DFT results

Hf5Se4 (space group I4/m), I substituting for Se, 1 in 12 by BEEF-vdW (remark: doubtful: it includes the strain energy of another functional's geometry) -> energy of substitution 1.68 eV
B2 PdIn, chromium on the palladium site, 1/16 substitution by GGA-PBEsol -> energy of substitution 2.15 eV
La₃Pd₄Ge₄ (space group No. 12), arsenic on the germanium site (5-fold site), 1/12 substitution by r²SCAN -> energy of substitution -0.49 eV
MgSc₂Zn (space group No. 99), gallium on the zinc site, 1/8 substitution by HSE06 -> energy of substitution -0.48 eV
In₆Al₂P₅Sb₃ (space group No. 6), ruthenium on the indium site (site 5 of 6), 1/12 substitution by r²SCAN+rVV10 -> energy of substitution 1.74 eV
NbPd₃Zn₂ (space group No. 123), molybdenum on the niobium site, 1/4 substitution by r²SCAN -> energy of substitution 0.78 eV
MnAl₆ (space group No. 63), gold on the aluminum site (site 1 of 3), 1/24 substitution by rMS-RPBEl (remark: doubtful: it includes the strain energy of another functional's geometry) -> energy of substitution -0.44 eV
Chevrel-phase SrMo₆Se₈, tellurium on the selenium site (3-fold site), 1/16 substitution by LDA (remark: doubtful: it includes the strain energy of another functional's geometry) -> energy of substitution 1.14 eV
Hf₃Zr₂Ge₃ (space group No. 193), gallium on the germanium site, 1/12 substitution by PET-OMat-S (machine-learned potential) -> energy of substitution 0.61 eV
Hf3ZrN2 (space group P-3m1), W substituting for Zr, 1 in 6 by vdW-DF-C09 (remark: doubtful: it includes the strain energy of another functional's geometry) -> energy of substitution 1.50 eV
post-perovskite magnesium metagermanate (space group No. 63), silicon on the magnesium site, 1/6 substitution by WC (remark: doubtful: it includes the strain energy of another functional's geometry) -> energy of substitution 4.10 eV
In₂PBi (space group No. 122), antimony on the bismuth site, 1/8 substitution by HSE06 (remark: doubtful: it includes the strain energy of another functional's geometry) -> energy of substitution -0.35 eV
SiGe (space group P4122), P substituting for Si, 1 in 32 by GGA-PBEsol (remark: doubtful) -> energy of substitution 0.24 eV
VPd2Cu (space group Fmmm), Nb substituting for V, 1 in 8 by BEEF-vdW (remark: doubtful: it includes the strain energy of another functional's geometry) -> energy of substitution -0.32 eV
YBiO₂I₂, selenium on the iodine site (next to 1 Bi, 4 I, 4 O and 4 Y) in a sheet, 1/8 substitution by HSE06 (remark: doubtful: it includes the strain energy of another functional's geometry) -> energy of substitution 1.80 eV
chalcopyrite CdSnAs2 (space group I-42d), Te substituting for As, 1 in 20 by SCAN+rVV10 (remark: doubtful: it includes the strain energy of another functional's geometry) -> energy of substitution 0.15 eV